Crystal; System; Theory; Remark; Stable charge state at the Si VBM [e]; Stable defect charge at the n-type limit of the Si gap (EF = E_CBM) [e]
interstitial H near the interface of SiO2 on Si(001) (model 2); 1.2 Å into the Si from interface 1, bonded to 2 Si at charge +1, bonded to 1 O at charge -1; TASK; "one site in one model; shallow levels aren't counted; the H stays a proton, with its electrons on the stack's own atoms"; 1; -1
a Si vacancy with added 2 H near the interface of HfO2/SiO2 on Si(001); 3.0 Å into the Si from interface 1, the upper (001) face of Si against SiO2; TASK; "one site in one model; shallow levels aren't counted"; 0.00; -1